First-principles data

crystal & case & functional & remark & result \\
\hline
amorphous SiO$_2$ with 4.1×10¹⁴ OH/cm² & reaction O-H* + Ru(cymene)(chd) → O-Ru(chd)(cymene·H)* (Ru(cymene)(chd) = (1,3-cyclohexadiene)(p-cymene)ruthenium) at a full inhibitor layer of bis(dimethylamino)dimethylsilane (bound by SiMe2(NMe2)2 + H* → SiC4H12N* + C2H7N; 2.1 per nm²), less one molecule per cell,, surface cell area 1.45 nm², p = 10 Pa & transition-state theory on rev-vdW-DF2//r²SCAN+rVV10 & not checked against measurements; one patch of a glass that a learned potential made; the product can fall back, so it assumes a further step that takes 1 s; the reference layer relaxed to a lower form; the slab has a lower form; with estimated vibrations & log10 of the net rate per site in s⁻¹, ignoring competing reactions (150 °C) -22.7; log10 of the net rate per site in s⁻¹, ignoring competing reactions (250 °C) -21.5; log10 of the net rate per site in s⁻¹, ignoring competing reactions (350 °C) -20.6 \\
bare Ru(0001) & reaction RuO4 → RuO3* + O* at a full inhibitor layer of butylphosphonic acid (bound by BuPO3H2 → PC4H10O3* + ½ H2; 5.7 per nm²), 1.57 nm² cell, gas at 10 Pa & transition-state theory on r²SCAN+rVV10 & not checked against measurements; each molecule is taken to wait as the bound ion; from a constrained structure, not a true saddle; includes a rearrangement of the surface; other bonds change too; the adsorbed precursor is ionized, so this holds only at about one per cell; the inhibitors move aside, over an unknown barrier; the reference layer relaxed to a lower form; the top may be a constrained point on the way into the layer; with estimated vibrations & log10 of the net rate per site in s⁻¹, ignoring competing reactions (150 °C) -13.2; log10 of the net rate per site in s⁻¹, ignoring competing reactions (250 °C) -9.6; log10 of the net rate per site in s⁻¹, ignoring competing reactions (350 °C) -7.9 \\
amorphous Si$_3$N$_4$ with surface densities of 4.3 NH$_2$ and 4.3 NH per nm² & reaction N-H* + MoCl5 → N-MoCl4* + HCl at a full inhibitor layer of pinacolborane (bound by HBpin + H* → BC6H12O2* + H2; 1.7 per nm²), less one molecule per cell,, surface cell area 1.16 nm², p = 10 Pa & transition-state theory on optB88-vdW//r²SCAN+rVV10 & not checked against measurements; its edge-sharing tetrahedra may be unusually reactive; one patch of a glass that a learned potential made; the slab has a lower form; with estimated vibrations & log10 of the net rate per site in s⁻¹, ignoring competing reactions (250 °C) 4.1; log10 of the net rate per site in s⁻¹, ignoring competing reactions (400 °C) 4.1; log10 of the net rate per site in s⁻¹, ignoring competing reactions (550 °C) 3.7 \\